Calculated properties

Compound	Space group	Theory	Result
Mg2RuIn	Imm2	r2SCAN	unscreened plasma energy of the conduction electrons 3.41 eV; lowest of the three principal unscreened plasma energies 2.14 eV; lowest plasmon energy 13.75 eV; solar absorptance αs (opaque) 51 %; visible light transmittance of a 10 nm film 24 %; spectral width of the indefinite-permittivity range 0.31 eV
MnFeIrAl	F-43m	r2SCAN	mean Mn Bader volume 10.1 Å³; mean Fe Bader volume 13.1 Å³; mean Ir Bader volume 24.1 Å³; mean Al Bader volume 5.4 Å³
orthorhombic VF5	Pnma	r2SCAN+rVV10	mean V Bader volume 5.9 Å³; mean F Bader volume 14.8 Å³
tetragonal Fe4PdPt5	P4/mmm	r2SCAN	3d orbital population per Fe atom (occupied states) 6.5; Fe 3d-band center vs. EF (occupied states) -3.37 eV; 4d orbital population per Pd atom (occupied states) 9.3; Pd 4d-band center vs. EF (occupied states) -2.55 eV; 5d orbital population per Pt atom (occupied states) 9.0; Pt 5d-band center vs. EF (occupied states) -3.65 eV